At the TM level, Sc2CuSe in Cmcm shows a density of states within about 0.2 eV of the Fermi level of 0.625 states/eV per atom.

At the DFT-HSE06 level, a (11-20) film of Ta2Nb2C3 (about 8 Å thick (on the ordered crystal's own axes), with Ti for the outermost Ta) shows a density of states within about 0.2 eV of the Fermi level of 0.337 states/eV per atom.

At the DFT (LDA) level, the (100) YHfSb surface in P4/nmm (thickness t = 8.5 Å) shows a density of states within about 0.2 eV of the Fermi level of 1.217 states/eV per atom.

At the DFT (LDA) level, C49 TiSi2 in Cmcm shows a density of states within about 0.2 eV of the Fermi level of 0.266 states/eV per atom.

At the AM05 level, the (001) surface of monoclinic wolframite-type CuWO4 in P2/c (5.0 Å film) (remark: not the ground state) shows a density of states within about 0.2 eV of the Fermi level of 0.540 states/eV per atom.

At the r2SCAN+SOC level, the (010) SrCaPdGa surface in Amm2 (thickness t = 10.9 Å) shows a density of states within about 0.2 eV of the Fermi level of 0.626 states/eV per atom.

At the DFT-PBEsol level, the (101) surface of Rh4CuAl5 in P4/mmm (11.6 Å film) shows a density of states within about 0.2 eV of the Fermi level of 0.422 states/eV per atom.

At the DFT-PBEsol level, the (110) Au5In surface in P2/m (thickness t = 5.7 Å) (remark: doubtful: the cells may differ in a second way, such as a distortion that only some of them made, so their differences needn't come from the stated change) shows a density of states within about 0.2 eV of the Fermi level of 0.285 states/eV per atom.

At the HISS+SOC level, Ta5Pd in P4/mmm shows a density of states within about 0.2 eV of the Fermi level of 0.742 states/eV per atom.

At the DFT-PBEsol level, the (100) Mn2FeCo surface in I-4m2 (thickness t = 3.5 Å) (remark: doubtful) shows a density of states within about 0.2 eV of the Fermi level of 0.968 states/eV per atom and a largest spin moment on one atom of 3.765 μB.

According to r2SCAN+D3(BJ)-ATM+SOC, YAuSi in P63mc (remark: doubtful) has a density of states within about 0.2 eV of the Fermi level of 0.402 states/eV per atom.

According to DFT-PBEsol, the (11-20) MnFeNi2 surface in R3m (thickness t = 6.1 Å) (remark: doubtful) has a density of states within about 0.2 eV of the Fermi level of 1.227 states/eV per atom, a spin polarisation near the Fermi level of -19.70 % and a largest spin moment on one atom of 3.371 μB.